According to r²SCAN, Pt2Cu3Ag3 in Fmmm, no. 69 (remark: doubtful: the cell and its end members may not have kept one structure) has a mixing enthalpy with respect to Pm-3m PtCu3 and Pm-3m PtAg3 of 84.21 meV per atom.